We ran DFT (r2SCAN) on the (012) surface of pyroxene-type BiGaO3 and found that its surface energy γ is 0.65 J m⁻².
When the (101) surface of Gd5Te7 in C2/m, No. 12 is calculated with DFT (r2SCAN), the surface energy γ is 0.43 J m⁻².